{"formula": "ReCs2Br5Cl", "sg": "No. 107", "xc": "r2SCAN+rVV10", "electron density of states mass [m_e]": 3.0, "effective density of conduction states at 300 K [per cm³]": 1.3e+20, "distance to the next conduction band of its spin [eV]": 0.07, "hole mass [m_e]": 2.5, "hole density of states mass [m_e]": 3.4, "effective density of valence states at 300 K [per cm³]": 1.5e+20}
{"formula": "AmCs2F8", "sg": "No. 139", "xc": "r²SCAN", "electron density of states mass [m_e]": 7.3, "effective density of conduction states at 300 K [per cm³]": 4.9e+20, "distance to the next conduction band of its spin [eV]": 0.00, "distance to the conduction bottom of the other spin [eV]": 1.45, "hole density of states mass [m_e]": 21, "effective density of valence states at 300 K [per cm³]": 2.4e+21}